Computed values

We ran r2SCAN meta-GGA on PbAs₂S₄ (Pnma) and found that its CBM effective mass is 0.28 m_e. When Mg₂SnGeN₄ (Pc) (+2% biaxial strain parallel to (001)) is calculated with mBJ, the CBM effective mass is 0.29 m_e.